Calculated properties

Crystal & Space group & System & Method & Remark & Result \\
\hline
the reaction CH2CHCHCH2* + O* → CH2CHCHCH* + OH* on Rh(100) & - & - & r2SCAN+rVV10//rev-vdW-DF2 & the same calculation in rev-vdW-DF2 missed its lab check & activation energy Ea (reference: reactants adsorbed separately) 1.17 eV \\
HfO2 & Pca21 & interstitial O, net spin 0 μB at charge +2 and 1 μB at charge +1, in a metastable form at charge +2 & HSE06 & one charge is never the lowest (negative U); one vibration describes it poorly; such barriers missed their lab check, and real ones can be far lower & ΔEb for hole capture, q = +1 (classical, from potential energy curves along the configuration coordinate) 0.52 eV \\
m-O₂Zr & - & aluminum-on-zirconium substitution neighboring a silicon-on-zirconium substitution (Al(Zr)–Si(Zr)), charge -1, C1 symmetry, local vibrational mode: the highest of 3 & PBEsol at r2SCAN's lattice & its lab check passed, but had no case like this & harmonic frequency calculated in the 72-atom host supercell with one k-point 866 cm^-1 \\
Ga₂O₃ (amorphous) & - & O atom (bonded to 3 Ga; 3.44 Å from the defect) at interstitial H (charge -1; as H on metal; nearest metals Ga at 1.5 Å, Ga at 2.6 Å, Ga at 2.6 Å, Ga at 2.7 Å and Ga at 3.4 Å) & HSE06 on r2SCAN geometries & such values missed their lab check; a learned potential made the glass; usually not the lowest form at this charge & ¹⁷O quadrupole coupling constant (C_Q) 5.42 MHz \\
amorphous In-Zn-O with In:Zn = 1:2 & - & In atom (with a share of the trapped electrons; neighbours O at 2.13, 2.18, 2.26 and 2.29 Å; nearest metal In at 3.02 Å; 2.2 Å from the defect) at an O vacancy holding one H (charge -1; as H on metal; the missing O was bonded to 3 In and 1 Zn; nearest metals In at 2.2 Å, In at 2.2 Å, Zn at 2.3 Å, In at 2.3 Å and In at 3.1 Å) & r2SCAN ΔSCF & not checked against measurements; a learned potential made the glass; it may ionize in a larger cell; metals trap two of the electrons, and in HSE06 such forms are almost never as stable as charge +1; without the cell's charged background, about 0.2 eV higher per unit of positive charge & In 3d BE shift vs. mean In BE of the defect-free film -0.69 eV \\
rearranged form of bare C54-TiSi2(001), after adsorbing 3.8 Br per nm² & - & reaction Br(g) → Br(surface), 1.57 nm² cell & rev-vdW-DF2//r2SCAN+rVV10 & not checked against measurements; a rebuilt layer, which a real surface needn't reach & average reaction energy from zero to this coverage -3.60 eV \\
β-phase ZrF₄(100) & - & ligand transfer F* + SiCl4 → Cl* + SiFCl3, which hands Cl to a top Zr atom (originally bonded to 6 F; already with 1 Cl in place of as many F), 1.54 nm² surface cell & r2SCAN+rVV10 & not checked against measurements & adsorption energy of the reactant in the initial state, negative when bound -0.55 eV; energy change of reaction, separated reactants to products after desorption -0.06 eV; energy of the adsorbed product state with respect to the separated reactants -0.51 eV; product desorption energy 0.45 eV \\
Ge(110) surface with all other surface sites capped by H & - & reaction SnCl3* + H* → SnCl2* + HCl(g) (elimination from an adsorbed fragment; the group's Cl leaves with the other site's H) at two bonded surface atoms (Ge-SnCl3 and Ge-H), 1.36 nm² surface cell & HSE06-D3(BJ)//r2SCAN+rVV10 with a ωB97M-V cluster correction & not checked against measurements; no saddle was found; the path's product lies well above the lowest & forward activation energy 2.18 eV \\
α-cristobalite SiO₂(101) with 4.9 Q³ silanols/nm² & - & surface O atom (bonded to H and Si, and to La of the adsorbate; donating an H bond to O; 0.1 Å above the adsorbate-free surface's top heavy atom) beside intact adsorbed La(iPrCp)3, adsorbate coverage of 0.61 per nm² & r2SCAN on r2SCAN+rVV10 geometries & - & Bader charge on O in the ground state -1.51 e; final-state partial charge on O from Bader analysis, including the charge of the core hole -0.93 e \\
CH₃ adsorbed on (110)-oriented, Al/Rh-terminated RhAl after predeposition of 9.9 Al atoms per nm² & - & surface cell area 1.01 nm² & rev-vdW-DF2 & - & nearest-neighbour C_ads–Al_surf distance 1.97 angstrom; intra-adsorbate C–H bond length 1.10 angstrom \\
CH adsorbed on Si-terminated Mo₃Si(110) precovered with 11.1 C per nm² & - & surface cell area 1.35 nm² & RPBE//rev-vdW-DF2 & the same calculation in rev-vdW-DF2 missed its lab check on clean surfaces; the surface itself rearranges; the layer rearranges into a lower form than its reference; an adsorbed state may be short-lived; may include a further rebuilding of the surface & E_f (vs. CH₄(g), H₂(g)) 1.46 eV; weakening of adsorption relative to the clean surface (positive if weaker) -0.21 eV \\
HI adsorbed on Al-terminated Al₃Ti(110) precovered with 6.4 I per nm² & - & surface cell area 1.4 nm² & optB88-vdW//rev-vdW-DF2 & the same calculation in rev-vdW-DF2 missed its lab check on clean surfaces; the layer has a lower arrangement that the search missed & binding energy to the surface (negative if bound) -0.33 eV \\